Calculated properties

InAgTi2 in P4/mmm, #123 | HISS | N(E) within ~0.2 eV of E_F 0.445 states/eV per atom | near-E_F spin polarization 25.29 % | largest local magnetic moment (spin contribution) 0.931 μ_B